Crystal, Symmetry, Case, Functional, Remark, Result
CsCaH3, R-3m, "neutral Ca vacancy, under -1% of biaxial strain in the (111) plane (on the ordered crystal's own axes), 45-atom cell, from the pure elements", LDA, -, formation energy E_f 7.25 eV
scandium aluminum nitride Sc₂AlN₃, "C2/m, monoclinic", "(100) slab, 4.6 Å film", PBEsol, -, ⟨dNN⟩ 1.987 Å; film thickness (nucleus to nucleus) 3.390 Å; shortest nearest-neighbor distance 1.830 Å
magnesium cadmium chloride MgCd₂Cl₆, "P3̄1m, trigonal", "nanosheet, 1 layer", r2SCAN+D3(BJ), -, electron effective mass 0.50 mₑ
AlCo3, Pm-3m, -, MS2, -, theoretical band gap 0.00 eV
lanthanum rhodium germanide LaRhGe₃, "I4mm, tetragonal", "(100) slab, 4.4 Å film", PBEsol, -, surface energy γ 1.17 J m-2
Sb4AsTe4Br, -, sheet, PBE, doubtful, CBM depth below vacuum 4.53 eV
Nb (niobium), -, "(110) slab, 6.9 Å film", SCAN, -, average DOS within approximately ±0.2 eV of the Fermi level 1.216 states/eV per atom
AgAl5, P2/m, "(001) surface, 20.8 Å film", LDA, -, surface energy γ 0.97 J m-2
SnSi₂Ge₃, "P3m1, trigonal", -, SevenNet-l3i5 (machine-learned potential), -, formation energy from the elements 0.05 eV/atom
titanium molybdenum silicide TiMoSi₄, "F222, orthorhombic", "(110) slab, 6.1 Å film", PBEsol, doubtful: it includes the strain energy of another functional's geometry, surface energy γ 2.69 J m-2
InS (indium monosulfide), "P6̄m2, hexagonal", "nanosheet, 2 layers", PBE+D3(BJ), -, CBM depth below vacuum 4.69 eV
pyrochroite H₂MnO₂, "P3̄m1, trigonal", "nanosheet, 3 layers", rev-vdW-DF2, not the ground state, CBM depth below vacuum 2.00 eV
CaZrCo4Si4, C2/m, -, PBEsol, -, average DOS within approximately ±0.4 eV of the Fermi level 0.566 states/eV per atom
Mo2Se3Te, Pmm2, "neutral Se vacancy (site 3 of 3), 24-atom cell, from the pure elements", LDA, doubtful: it includes the strain energy of another functional's geometry, formation energy E_f 3.38 eV
beta-copper pyrophosphate(110) slab, "C2/m, monoclinic", 10.4 Å film, r²SCAN, -, highest spin magnetic moment among all atomic sites 0.729 μB
Mg₆SiGe₂(100) slab, "Immm, orthorhombic", 9.1 Å film, HSE06, -, ionization potential (IP) 4.06 eV
titanium rhenium boride Ti₂ReB₂, "P4/mbm, tetragonal", "substitutional W impurity at the Re site, 1 in 6", r2SCAN+rVV10, -, average DOS within approximately ±0.4 eV of the Fermi level 0.287 states/eV per atom
Ge₂PbC₃, "P3m1, trigonal", "neutral O in an interstitial position, 24-atom cell", r²SCAN, -, average DOS within approximately ±0.4 eV of the Fermi level 0.086 states/eV per atom
Mn₃Ni₃AsP₂, "P6̄, hexagonal", "substitutional Al impurity at the Ni site, 1 in 9", PBE, not the ground state, average DOS within approximately ±0.4 eV of the Fermi level 0.703 states/eV per atom; spin polarisation of the electronic states near the Fermi level -32.11 %; highest spin magnetic moment among all atomic sites 2.495 μB
indium aluminum antimonide In₂AlSb₃, "P3m1, trigonal", "neutral F in an interstitial position, 24-atom cell, from the pure elements", PBEsol, -, formation energy E_f -3.20 eV
rock-salt sodium fluoride, "Fm3̄m, cubic", "substitutional Pb impurity at the Na site, 1 in 16", PBE, doubtful: it includes the strain energy of another functional's geometry, substitutional energy 4.76 eV
scandium zinc aluminum oxide ScZnAlO₄, "Imma, orthorhombic", -, LDA, -, mean atomic volume 10.3 Å³/atom
NbMnGe4, C2/m, "(100) surface, 12.6 Å film", PBE, -, average DOS within approximately ±0.2 eV of the Fermi level 0.570 states/eV per atom; spin polarisation of the electronic states near the Fermi level 4.56 %; highest spin magnetic moment among all atomic sites 2.164 μB
4H-gallium selenide, -, "nanosheet, 1 layer", GLLB-SC, -, electron effective mass 0.17 mₑ
Ta₂SiC, "P4/mmm, tetragonal", -, PBE, -, ρ 11.79 g/cm³; ⟨dNN⟩ 2.415 Å; mean bond length at the C site for 6-fold coordination 2.419 Å; mean bond length at the Si site for 6-fold coordination 2.419 Å
sodium lithium gallium arsenide Na₂LiGaAs₂, "Cmce, orthorhombic", "(110) slab, 13.9 Å film", PBE0@PBE, -, CBM depth below vacuum 2.89 eV
Pt₂GeSi(100) slab, "Pmma, orthorhombic", 7.5 Å film, RPBE, doubtful: it includes the strain energy of another functional's geometry, surface energy γ 0.42 J m-2
InBP₂(112̄0) slab, "P3m1, trigonal", 5.5 Å film, r2SCAN+SOC, -, average DOS within approximately ±0.2 eV of the Fermi level 0.233 states/eV per atom
Ni-Cu compound NiCu₂, "Fm3̄m, cubic", -, PBE, -, mean atomic volume 13.9 Å³/atom
In₆As₅Sb, "Cm, monoclinic", -, PBEsol, -, bulk modulus K 54 GPa
Al3PAs2, P3m1, "(11-20) surface, 6.0 Å film", HSE06, -, CBM depth below vacuum 4.90 eV
G-phase Ti₆Ni₁₆Ge₇, -, "neutral Ge-site vacancy (site 2 of 2), 29-atom cell", PBEsol, -, average outward movement of the atoms coordinating the defect site -0.117 Å; maximum host-atom displacement 0.117 Å